First-principles data

Compound, Symmetry, Functional, Directional harmonic mean hole mass ⟨1/mh*⟩⁻¹ [m₀]
LaYLu2O6, P4/mmm, mBEEF, 0.770